First-principles data

With rev-vdW-DF2, we obtain for subsurface interstitial O under the Ru/Si-terminated CsCl-type RuSi(110) surface (the most weakly bound atom of an adsorbed layer of 5.5 O atoms/nm² (4 per cell), with the others left on the surface, most stable site 2.15 to 4.3 Å deep) (remark: the layer reconstructs the surface, and other reconstructions may be lower) a lowest of the three O normal-mode frequencies in a rigid host of 420 cm⁻¹, an O vibrational frequency (second highest of three modes, frozen lattice) of 518 cm⁻¹ and an O vibrational frequency (highest of three modes, frozen lattice) of 551 cm⁻¹.
With rev-vdW-DF2, we obtain for O at a subsurface interstitial site of Cu(111) (least tightly bound of 3 adsorbed O per cell (5.9 per nm²), incorporated at its most favorable site 2.15 to 4.3 Å into the slab, with the others kept on the surface) (remark: metastable, as a structure with another adatom moved lies lower) a lowest of the three O normal-mode frequencies in a rigid host of 345 cm⁻¹, an O vibrational frequency (second highest of three modes, frozen lattice) of 371 cm⁻¹ and an O vibrational frequency (highest of three modes, frozen lattice) of 416 cm⁻¹.
Calculations on subsurface interstitial O under the Ru(0001) surface (1.7 O atoms/nm², most stable site 2.15 to 4.3 Å deep) with rev-vdW-DF2 yield a lowest of the three O normal-mode frequencies in a rigid host of 613 cm⁻¹, an O vibrational frequency (second highest of three modes, frozen lattice) of 613 cm⁻¹ and an O vibrational frequency (highest of three modes, frozen lattice) of 769 cm⁻¹.
Calculations on an added oxygen atom in amorphous W36Si14N50 (in one cell, at the most stable site, with nearby atoms Si 1.60, Si 1.65, W 2.65 Å away) with r²SCAN (remark: a learned potential made the glass) yield a lowest of the three normal-mode frequencies of oxygen in a rigid host of 270 cm⁻¹, a second-highest of the three vibrational frequencies of O in the frozen host of 495 cm⁻¹ and an O vibrational frequency (frozen host, highest of three modes) of 965 cm⁻¹.
Calculations on O at a subsurface interstitial site of Rh(110) (O areal density 1.6 nm⁻², energetically preferred site in the top 2.15 Å of the solid) with rev-vdW-DF2 yield a lowest of the three O normal-mode frequencies in a rigid host of 493 cm⁻¹, an O vibrational frequency (second highest of three modes, frozen lattice) of 503 cm⁻¹ and an O vibrational frequency (highest of three modes, frozen lattice) of 542 cm⁻¹.
With r²SCAN, we obtain for an added oxygen atom in amorphous Al60Ti40 (in one cell, at the highest saddle of the easiest endless path, with nearby atoms Al 1.83, Ti 1.91, Ti 1.98, Al 2.00 Å away) (remark: a learned potential made the glass; no mode is imaginary here, as the unstable one also moves the host) a lowest of the three normal-mode frequencies of oxygen in a rigid host of 20 cm⁻¹, a second-highest of the three vibrational frequencies of O in the frozen host of 433 cm⁻¹ and an O vibrational frequency (frozen host, highest of three modes) of 598 cm⁻¹.
With rev-vdW-DF2, we obtain for the TS geometry for migration of atomic oxygen into the CoSi2(111) surface terminated by Si (O coverage 2.0 atoms/nm², between the most stable subsurface sites at depths of up to 2.58 Å and 2.58–5.16 Å) an O vib. freq. (fixed host, lower of 2 modes ⊥ to path) of 391 cm⁻¹ and a ν⊥(O) (higher of two modes perpendicular to the path, fixed host) of 687 cm⁻¹.
With r²SCAN, we obtain for an added oxygen atom in amorphous Ta75Si25 (in one cell, at the most stable site, with nearby atoms Ta 2.07, Ta 2.11, Ta 2.12, Ta 2.14, Ta 2.15 Å away) (remark: a learned potential made the glass) a lowest of the three normal-mode frequencies of oxygen in a rigid host of 464 cm⁻¹, a second-highest of the three vibrational frequencies of O in the frozen host of 529 cm⁻¹ and an O vibrational frequency (frozen host, highest of three modes) of 577 cm⁻¹.
With rev-vdW-DF2, we obtain for subsurface interstitial O under the Si-terminated NbSi2(10-12) surface (1.0 O atoms/nm², most stable site 2.15 to 4.3 Å deep) a lowest of the three O normal-mode frequencies in a rigid host of 259 cm⁻¹, an O vibrational frequency (second highest of three modes, frozen lattice) of 304 cm⁻¹ and an O vibrational frequency (highest of three modes, frozen lattice) of 610 cm⁻¹.
With rev-vdW-DF2, we obtain for the O in-diffusion saddle point for the mixed Al–Ir termination of IrAl(110) (O coverage 2.0 atoms/nm², between the most stable subsurface sites at depths of up to 2.15 Å and 2.15–4.3 Å) (remark: a whole plane shifted sideways, so it may depend on the slab's size) an O vib. freq. (fixed host, lower of 2 modes ⊥ to path) of 468 cm⁻¹ and a ν⊥(O) (higher of two modes perpendicular to the path, fixed host) of 725 cm⁻¹.
Calculations on an extra O atom in amorphous Ta4N5 (in one cell, at the most stable site, with nearby atoms Ta 1.97, Ta 2.15, Ta 2.20 Å away) with r²SCAN (remark: a most stable site has a host atom moved to another place, and a lower one may have been missed; a learned potential made the glass) yield a lowest of the three normal-mode frequencies of oxygen in a rigid host of 334 cm⁻¹, a second-highest of the three vibrational frequencies of O in the frozen host of 438 cm⁻¹ and an O vibrational frequency (frozen host, highest of three modes) of 566 cm⁻¹.
With rev-vdW-DF2, we obtain for subsurface oxygen occupying an interstitial position in Si-terminated tetragonal WSi2(112) (most favorable subsurface site in the top 2.15 Å for the most weakly adsorbed atom at a coverage of 4.8 O atoms per nm² (4 per supercell), the rest left on the surface) a lowest of the three O normal-mode frequencies in a rigid host of 302 cm⁻¹, an O vibrational frequency (second highest of three modes, frozen lattice) of 417 cm⁻¹ and an O vibrational frequency (highest of three modes, frozen lattice) of 723 cm⁻¹.